DFT results

formula  space group  system  theory  remark  result
Sr2PbTi3O9  P4/mmm  under 4 GPa pressure  LAK  -  hole conductivity effective mass (directional harmonic mean) 1.465 m₀
MgHg2ZnSe4  I-42m  -  DFT-PBE  -  hole conductivity effective mass (directional harmonic mean) 0.128 m₀
ordered Mg0.25Zn0.75O  P3m1  uniaxial [0001] strain of +1%  DFT-PBEsol  -  hole conductivity effective mass (directional harmonic mean) 0.617 m₀; strain energy per atom 0.444 meV/atom; σ_uniaxial (tensile > 0) 1.337 GPa
GeSi11  P-4m2  -  DFT (LDA)  -  hole conductivity effective mass (directional harmonic mean) 0.216 m₀
erniggliite (Tl2As2SnS6)  -  +1.2% (0001) biaxial strain  DFT (LDA)  -  hole conductivity effective mass (directional harmonic mean) 1.442 m₀
SnGeSi4O12  C2  -0.8% (001) biaxial strain  RPBE  doubtful  hole conductivity effective mass (directional harmonic mean) 3.760 m₀
Sc4InGaN6  C2/m  -  DFT-PBEsol  -  hole conductivity effective mass (directional harmonic mean) 0.537 m₀
CaZn3O4  Amm2  (010)-plane biaxial strain: +2%, cell clamped out of plane  DFT-r2SCAN  -  hole conductivity effective mass (directional harmonic mean) 0.808 m₀; avg. in-plane stress (+ = tension) 5.292 GPa
SiO2  Pna21  uniaxial [001] strain of -3%  DFT-PBE  doubtful  hole conductivity effective mass (directional harmonic mean) 2.198 m₀
GeSnSi4N8  P1  -  GFN1-xTB (tight binding)  doubtful  hole conductivity effective mass (directional harmonic mean) 3.896 m₀
Bi5SbTe9  -  2D form  optB88-vdW  -  hole conductivity effective mass (directional harmonic mean) 0.534 m₀
orthorhombic SiS2  Ibam  -  DFT-r2SCAN  -  hole conductivity effective mass (directional harmonic mean) 1.478 m₀